Calculated properties

CuIr3Ba2Sb4 (P-4m2, tetragonal)
functional: DFT (r2SCAN)
mean Bader charge on barium atoms: 1.27 e
mean Bader charge on iridium atoms: -1.07 e
mean Bader charge on copper atoms: -0.01 e
mean Bader charge on antimony atoms: 0.17 e

Ni2CeSi2 (I4/mmm, tetragonal)
functional: DFT (r2SCAN)
mean Bader charge on cerium atoms: 1.54 e
mean Bader charge on nickel atoms: -0.54 e
mean Bader charge on silicon atoms: -0.23 e